{"formula": "Hf₅Ge₄", "sg": "Pnma, no. 62", "case": "(010) facet", "xc": "RPA, on RPBE's structures", "RPA adsorption energy of CO [eV]": -1.32}
{"formula": "fcc Rh", "case": "(111) facet", "xc": "RPA, on RPBE's structures", "RPA adsorption energy of CO [eV]": -1.53}
{"formula": "ullmannite-type PdSbS", "sg": "P213", "case": "(100) surface, sites: 1", "xc": "RPA, on RPBE's structures", "RPA adsorption energy of CO [eV]": -0.13}
{"formula": "PtSi₂", "sg": "Fm3̄m, no. 225", "case": "(111) facet, sites: 2", "xc": "RPA, on RPBE's structures", "RPA adsorption energy of CO [eV]": 0.18}
{"formula": "TiMoGa₂Ge₂", "sg": "F222, no. 22", "case": "(311) facet, sites: 2", "xc": "RPA, on RPBE's structures", "RPA adsorption energy of CO [eV]": -1.72}
{"formula": "Pt₂SnGe₂", "sg": "P6₃/mmc, no. 194", "case": "(0001) facet, sites: 2", "xc": "RPA, on RPBE's structures", "RPA adsorption energy of CO [eV]": 0.15}
{"formula": "Ir₂B₃", "sg": "P6₃/mmc, no. 194", "case": "(0001) facet", "xc": "RPA, on RPBE's structures", "RPA adsorption energy of CO [eV]": -1.23}
{"formula": "YPdAl", "sg": "Pnma, no. 62", "case": "(010) facet", "xc": "RPA, on RPBE's structures", "RPA adsorption energy of CO [eV]": -1.45}
{"formula": "TiMoAl6", "sg": "Cmmm", "case": "(110) surface, sites: 2", "xc": "RPA, on RPBE's structures", "RPA adsorption energy of CO [eV]": -1.68}
{"formula": "NbZn₂Al", "sg": "P4/mmm, no. 123", "case": "(111) facet, sites: 2", "xc": "RPA, on RPBE's structures", "RPA adsorption energy of CO [eV]": -1.76}
{"formula": "ThCr2Si2-type YIr₂Si₂", "case": "(001) facet, sites: 2", "xc": "RPA, on RPBE's structures", "RPA adsorption energy of CO [eV]": -1.11}
{"formula": "pyrite-type IrTe₂", "case": "(100) facet, sites: 2", "xc": "RPA, on RPBE's structures", "RPA adsorption energy of CO [eV]": -1.08}